Calculated properties

With r²SCAN+U, we obtain for BaNi2Si2O8 [P-1] a formation energy of -2.30 eV per atom.